Relaxed structures from a DFT study of 4H-SiC (P63mc) with Se on 2.78% of the Si sites (1.3×10²¹ cm⁻³); periodic array of neutral dopants, site beside 4 C (quasi-cubic), at the undoped r2SCAN lattice

They can include metastable forms, forms that only their symmetry keeps from distorting, and reference structures, such as a clean host or a free molecule. Many lattices were held, and may come from another functional.

A doped cell (36 C, 1 Se and 35 Si atoms), relaxed in r2SCAN on the undoped crystal's lattice:
72
Lattice="9.2335 0 0 -4.6167 7.9964 0 0 0 10.0772" pbc="T T T"
Si -1.539 2.667 -0.001
Si -3.076 5.33 -0.001
Si -0.001 5.33 -0.001
C 0.142 0.082 1.802
C 6.014 0.082 1.802
C 3.078 5.168 1.802
C 3.078 -0.001 1.886
C -1.539 2.664 1.89
C 1.538 2.666 1.886
C 4.617 2.666 1.886
C -3.079 5.332 1.89
C 0.001 5.332 1.89
Si 0.012 1.798 2.521
Si 3.078 1.777 2.517
Si 6.144 1.798 2.521
Si -1.539 4.442 2.521
Si 1.527 4.422 2.521
Si 4.629 4.422 2.521
Si -3.054 7.107 2.521
Si -0.024 7.107 2.521
Se 3.078 7.108 2.486
C 0.001 1.771 4.414
C 3.078 1.777 4.41
C 6.155 1.771 4.414
C -1.539 4.442 4.413
C 1.544 4.445 4.414
C 4.611 4.445 4.414
C -3.082 7.111 4.414
C 0.005 7.111 4.414
C 3.078 7.108 4.736
Si 3.078 0 5.035
Si 1.539 2.665 5.035
Si 4.616 2.665 5.035
Si 7.695 2.663 5.036
Si 0.002 5.332 5.036
Si 6.154 5.332 5.036
Si 0.013 0.007 5.091
Si 6.143 0.007 5.091
Si 3.078 5.316 5.091
C 3.078 -0.001 6.918
C -1.539 2.666 6.924
C 1.538 2.666 6.918
C 4.617 2.666 6.918
C -3.078 5.331 6.924
C 0 5.331 6.924
C 0.023 0.013 6.968
C 6.133 0.013 6.968
C 3.078 5.305 6.968
Si 1.556 0.898 7.561
Si 4.6 0.898 7.561
Si 7.695 0.892 7.561
Si 3.078 3.534 7.561
Si 0.001 3.553 7.554
Si 6.154 3.553 7.554
Si -1.539 6.221 7.554
Si 1.536 6.218 7.561
Si 4.62 6.218 7.561
C 1.558 0.9 9.437
C 4.597 0.9 9.437
C 3.078 3.532 9.437
C 7.695 0.892 9.451
C 0.001 3.553 9.452
C 6.154 3.553 9.452
C -1.539 6.221 9.452
C 1.536 6.218 9.451
C 4.62 6.218 9.451
Si 0.022 0.013 10.025
Si 6.133 0.013 10.025
Si 3.078 5.305 10.025
Si 3.078 0.004 10.076
Si 1.542 2.664 10.076
Si 4.614 2.664 10.076

A doped cell (36 C, 1 Se and 35 Si atoms), relaxed in r2SCAN on the undoped crystal's lattice:
72
Lattice="9.2335 0 0 -4.6167 7.9964 0 0 0 10.0772" pbc="T T T"
C 3.078 0.002 1.885
C 0.147 0.085 1.856
C 6.009 0.085 1.856
C 1.54 2.665 1.885
C 4.615 2.665 1.885
C 7.695 2.662 1.892
C 3.078 5.161 1.856
C 0.003 5.333 1.892
C 6.153 5.333 1.892
Se 3.078 7.108 1.974
Si 0.009 1.811 2.546
Si 3.078 1.777 2.524
Si 6.146 1.811 2.546
Si -1.539 4.442 2.527
Si 1.514 4.417 2.546
Si 4.642 4.417 2.546
Si -3.043 7.099 2.546
Si -0.034 7.099 2.546
C -0.002 1.78 4.423
C 3.078 1.777 4.415
C 6.157 1.78 4.423
C -1.539 4.442 4.416
C 1.536 4.442 4.423
C 4.62 4.442 4.423
C -3.076 7.105 4.423
C -0.002 7.105 4.423
C 3.078 7.108 4.49
Si 3.078 0 5.044
Si -1.539 2.667 5.045
Si 1.539 2.666 5.044
Si 4.617 2.666 5.044
Si -3.076 5.33 5.045
Si -0.002 5.33 5.045
Si 3.078 5.354 5.037
Si 1.559 7.985 5.037
Si 4.597 7.985 5.037
C 0.008 0.005 6.936
C 6.147 0.005 6.936
C -1.539 2.668 6.927
C 1.538 2.666 6.924
C 4.618 2.666 6.924
C -3.075 5.33 6.927
C -0.002 5.33 6.927
C 3.078 5.321 6.936
C -1.539 7.995 6.924
Si 1.544 0.892 7.553
Si 4.611 0.892 7.553
Si 7.695 0.891 7.551
Si 3.078 3.548 7.553
Si 0 3.554 7.558
Si 6.155 3.554 7.558
Si -1.539 6.22 7.558
Si 1.537 6.218 7.551
Si 4.619 6.218 7.551
C 1.55 0.895 9.437
C 4.606 0.895 9.437
C 7.695 0.903 9.445
C 3.078 3.541 9.437
C 1.526 6.212 9.445
C 4.629 6.212 9.445
C 0 3.554 9.455
C 6.155 3.554 9.455
C -1.539 6.22 9.455
Si 0.006 0.004 10.033
Si 6.149 0.004 10.033
Si 3.078 5.323 10.033
Si 3.078 0.003 10.069
Si -1.539 2.668 10.074
Si 1.541 2.664 10.069
Si 4.614 2.664 10.069
Si -3.076 5.33 10.074
Si -0.002 5.33 10.074

A doped cell (36 C, 1 Se and 35 Si atoms), relaxed in r2SCAN on the undoped crystal's lattice:
72
Lattice="9.2335 0 0 -4.6167 7.9964 0 0 0 10.0772" pbc="T T T"
Si -1.551 2.692 0.002
Si 1.55 2.692 0.003
Si 4.617 2.665 0
Si -3.059 5.307 0.004
Si 3.06 5.307 0.003
Si -1.51 7.991 0.004
Si 1.509 7.993 0.002
C -1.536 2.663 1.891
C 1.538 2.664 1.892
C 4.618 2.664 1.889
C -3.076 5.331 1.892
C 0.001 5.33 1.885
C 3.079 5.332 1.892
C -1.539 7.994 1.892
C 1.542 7.994 1.891
C -4.613 7.994 2.076
Si 3.08 1.776 2.523
Si 6.155 1.777 2.523
Si -1.536 4.442 2.521
Si 1.539 4.442 2.521
Si 4.618 4.44 2.524
Si 0.001 7.105 2.521
Si 0.001 1.801 2.556
Si -3.054 7.093 2.558
Si 3.057 7.094 2.556
C 0.001 1.786 4.438
C 3.078 1.775 4.417
C 6.157 1.775 4.417
C -1.535 4.443 4.408
C 1.537 4.443 4.409
C 4.618 4.442 4.417
C -3.067 7.101 4.439
C 0.001 7.104 4.408
C 3.069 7.101 4.438
Si -1.539 2.674 5.041
Si 1.541 2.673 5.042
Si 4.618 2.664 5.044
Si -3.069 5.324 5.042
Si 0.001 5.33 5.039
Si 3.072 5.325 5.042
Si -4.616 7.995 5.045
Si -1.53 7.992 5.042
Si 1.531 7.992 5.041
C -1.54 2.677 6.917
C 1.541 2.675 6.919
C 4.617 2.664 6.935
C -3.069 5.323 6.919
C 0.001 5.33 6.927
C 3.07 5.323 6.919
C -1.528 7.991 6.919
C 1.528 7.991 6.917
C 0 -0.001 6.957
Si 1.566 0.903 7.529
Si 7.665 0.905 7.529
Si 4.617 6.188 7.529
Si 4.617 0.887 7.564
Si 0 3.552 7.552
Si 3.078 3.553 7.564
Si 6.157 3.554 7.564
Si -1.539 6.219 7.552
Si 1.54 6.219 7.552
C 1.704 0.981 9.388
C 7.518 0.99 9.381
C 4.619 6.028 9.388
C 4.615 0.884 9.459
C 0 3.552 9.45
C 3.075 3.555 9.458
C 6.158 3.557 9.459
C -1.539 6.219 9.451
C 1.54 6.22 9.45
Si 0.001 5.33 10.073
Se 4.616 7.996 10.07
